Calculated properties

pristine β-Si$_{3}$N$_{4}$(10-10), surface Si atom (bonded to 4 N; 0.7 Å below the surface's top heavy atom; one of 12 alike)
functional: r²SCAN ΔSCF on r²SCAN+rVV10 geometries
remark: its lab check passed, but had no case like this
Si 2p3/2 core-electron binding energy (CEBE) relative to vacuum after calibration to a single measured line: 106.92 eV
ΔBE(Si 2p3/2) vs. the substrate peak: -0.47 eV
initial-state term of ΔE$_{B}$(Si 2p3/2) relative to the substrate line: -0.56 eV
relaxation contribution to the Si 2p3/2 chemical shift with respect to the substrate peak: 0.09 eV

the aqueous cleavage of the Si-O bond of Si(CH3)2(OH)-OH (a cluster model of a low-k organosilicate) by F⁻, 3 further explicit waters, etchant at 1 mol/L, associative path
functional: PBE0-D3(BJ)/SMD//B3LYP-D4
remark: this method missed its lab check
effective activation Gibbs energy at 25 °C (maximum rise above the lowest preceding minimum, reactants included): 96.7 kJ/mol
log10(k$_{Eyring}$/s⁻¹) per bond at 25 °C with 1 mol/L etchant: -4.1

gaseous Si(SiH3)F3, name: trifluoro(silyl)silane
functional: r²SCAN-D4//ωB97X-D3(BJ)
remark: not checked against measurements; the ion is at best metastable
adiabatic EA: 0.14 eV
first VDE of the corresponding monoanion: 1.55 eV

bare (110) face of NiAl, C atom (in C2H3O; bonded to 3 H and C) of reacted acetic acid (split into C2H3O (on Al and Ni) and OH (on Al and Ni)), coverage 1.08 per nm²
functional: PBEsol ΔSCF on r²SCAN+rVV10 geometries
remark: not checked against measurements; other products may be lower
C 1s binding energy shift with respect to C bound to 3 H and another C in gaseous AcOH (adsorbate-free surface's work function added): -1.92 eV